Calculated properties

Compound; Case; Theory; Remark; Isotropic hyperfine parameter a for ²⁷Al [MHz]; ²⁷Al dipolar hyperfine coupling b (A∥ = a_iso + 2b) [MHz]
AlN (aluminum nitride); magnesium–carbon defect pair (MgAl–CN), charge -1, spin 1/2, about C3v symmetry, nucleus: Al with 4 N at 1.90 to 1.93 Å, 2.82 Å from the atom with the most spin; r2SCAN on HSE06 geometries; the isotropic part lacks core polarization; -3.29; 0.40